Task: estimate the PBEsol result for the band of the O-H stretch of hydrogen-bonded OH bonded to Hf and Si (one mode per cell) at the reacting site before the step O-HfCl3* + MeOH → O-HfCl2(OMe)* + HCl (earlier: HfCl4 binds at O-H and loses Cl as HCl) on alpha-cristobalite SiO2 (101) surface carrying 4.9 × 10¹⁴ single silanols/cm² (1.6 nm² cell) (remark: not checked against measurements).
Answer: IR intensity per cell from the dynamic dipole normal to the surface 4.1 km/mol